CrVO4-type InPO4 (1 1 1) [#63], a half layer of In termination above O, from the bulk band edges by HSE → ionization potential (IP) 9.3 eV
MgHgSn2As4 (1 1 0) [#82], MgSnAs2 termination above HgSnAs2, from the bulk band edges by r2SCAN+rVV10 → ionization potential (IP) 5.0 eV